SrPbZr2O6 (space group Pmm2), -0.8% isotropic strain within the (010) plane by DFT-LDA (remark: doubtful) => hole effective mass mh* harmonically averaged over directions 1.732 m0
KLaZr2O6 (space group Amm2) by WC => hole effective mass mh* harmonically averaged over directions 1.367 m0
InAuS3 (space group Cc), +0.75% isotropic strain within the (001) plane by AM05 (remark: doubtful) => hole effective mass mh* harmonically averaged over directions 1.259 m0
ordered WSe0.75Te1.25 (space group Pm) by rev-vdW-DF2 => hole effective mass mh* harmonically averaged over directions 1.183 m0
Cu3In2AlO6 (space group C2/m), +1.5% axial strain in the [001] direction by PBEsol+D3 (remark: doubtful) => hole effective mass mh* harmonically averaged over directions 1.287 m0
Li2GeWO6 (space group P4/m) by DFT (PBEsol) (remark: doubtful) => hole effective mass mh* harmonically averaged over directions 1.956 m0
MgZn2In2O6 (space group R3m), +0.8% isotropic strain within the (0001) plane by TPSS (remark: doubtful) => hole effective mass mh* harmonically averaged over directions 1.401 m0
Sr2CaHf2O7 (space group I4mm), at 4.5 GPa by r2SCAN meta-GGA => hole effective mass mh* harmonically averaged over directions 1.375 m0
KNa2SbI6 (space group P4/m) by DFT (PBEsol) (remark: doubtful: the gap is so narrow that the bands may be inverted) => hole effective mass mh* harmonically averaged over directions 1.069 m0
RbLiTa2O6 (space group Fm-3m), at p = 7.5 GPa by DFT (PBEsol) (remark: doubtful) => hole effective mass mh* harmonically averaged over directions 1.468 m0
BeMg3Hg3S7 (space group R3m), +1% isotropic strain within the (0001) plane by DFT-LDA => hole effective mass mh* harmonically averaged over directions 0.301 m0, strain energy per atom 1.193 meV/atom, average in-plane stress (tensile positive) 0.914 GPa
MnZnS2 (space group Cm) by RPBE (remark: doubtful) => hole effective mass mh* harmonically averaged over directions 0.971 m0
Ba3SnTi2O9 (space group P4/mmm) by AM05 (remark: doubtful) => hole effective mass mh* harmonically averaged over directions 1.160 m0
Hf2ZrTiS8 (space group P2/m) by PBE+D3(BJ) => hole effective mass mh* harmonically averaged over directions 0.556 m0
sodium metaantimonate (space group R-3), fixed NaBiO3 cell by GLLB-SC (remark: doubtful) => hole effective mass mh* harmonically averaged over directions 6.790 m0
CdAlS2Cl (space group P2/m), at p = 1.5 GPa by r2SCAN+D3(BJ) => hole effective mass mh* harmonically averaged over directions 0.855 m0
Sr2ScNbO6 (space group Pmm2) by DFT (PBE) => hole effective mass mh* harmonically averaged over directions 1.549 m0
ZrTiO4 (space group P-4m2), at 4 GPa by DFT (PBEsol) (remark: doubtful) => hole effective mass mh* harmonically averaged over directions 1.536 m0
ordered W0.5Mo0.5Se2 (space group P-6m2) by rev-vdW-DF2 (remark: doubtful: two programs disagree under rev-vdW-DF2) => hole effective mass mh* harmonically averaged over directions 0.957 m0
WSSe (space group P3m1) by DFT-LDA => hole effective mass mh* harmonically averaged over directions 0.837 m0
Y2TaNbO8 (space group C2), -1.5% axial strain in the [001] direction by r2SCAN meta-GGA => hole effective mass mh* harmonically averaged over directions 1.930 m0
GePb2O6 (space group C222) by PBE+U (remark: doubtful) => hole effective mass mh* harmonically averaged over directions 7.733 m0
AuScO2 (space group P6_3/mmc), +1.5% isotropic strain within the (0001) plane by GLLB-SC => hole effective mass mh* harmonically averaged over directions 0.834 m0
ordered W0.75Mo0.25Se2 (space group Pmm2), at p = 6 GPa by DFT (PBEsol) => hole effective mass mh* harmonically averaged over directions 0.699 m0
PAsO4 (space group Pnma), -1% isotropic strain within the (100) plane by rev-vdW-DF2 (remark: doubtful) => hole effective mass mh* harmonically averaged over directions 4.215 m0
In2GaAlO6 (space group Cm), +2% isotropic strain within the (001) plane by r2SCAN meta-GGA => hole effective mass mh* harmonically averaged over directions 2.420 m0, strain energy per atom 6.385 meV/atom, average in-plane stress (tensile positive) 4.509 GPa
InAl3O6 (space group Cm), +1% biaxial strain in the (001) plane by PW91 => hole effective mass mh* harmonically averaged over directions 3.506 m0
Ba2TiMnO6 (space group Fm-3m) by DFT (PBE) (remark: not the ground state; doubtful) => hole effective mass mh* harmonically averaged over directions 3.472 m0
Ge2Sn3SiN8 (space group Pm), -0.75% isotropic strain within the (100) plane by r2SCAN meta-GGA (remark: doubtful) => hole effective mass mh* harmonically averaged over directions 1.942 m0
TiGeSi2N4O2 (space group P1), +2% axial strain in the [010] direction by DFT-LDA => hole effective mass mh* harmonically averaged over directions 2.441 m0
Sn3GeSi2N8 (space group Pm), at p = 2 GPa by DFT (PBEsol) (remark: doubtful) => hole effective mass mh* harmonically averaged over directions 1.544 m0
PbSi2N4 (space group I-42d) by mBJ (remark: doubtful) => hole effective mass mh* harmonically averaged over directions 3.295 m0